First-principles data

At the rev-vdW-DF2 level, cyclo[CCH2CH2CHCHCH2CH2CH] adsorbed on Rh(100) (remark: this method missed its lab check) shows an E$_{f}$ (vs. CH$_{4}$(g), H$_{2}$(g)) of 5.98 eV.